## ordered Hf<sub>0.5</sub>Zr<sub>0.5</sub>O<sub>2</sub> in Pc, Al<sub>Zr</sub>-Y<sub>Zr</sub> associate, ordered alloy
HSE06 results
remark: the host may rearrange around Al_Zr–Y_Zr(+1)
net magnetic moment of the defect with charge +1: 1 μB